## Si dangling bond (backed by two Si and one O) near the interface of SiO2 on Si(001) (model 3), Si side, 0.8 Å from interface 2, Fermi level at the top of the Si valence band, w.r.t. H₂ molecules
HSE06 hybrid DFT results
remark: one site in one model; not checked against measurements
formation energy of the charge state +1 defect from the hydrogen-passivated site: 0.52 eV
formation energy of the charge state 0 defect from the hydrogen-passivated site: 1.07 eV
formation energy of the charge state -1 defect from the hydrogen-passivated site: 2.36 eV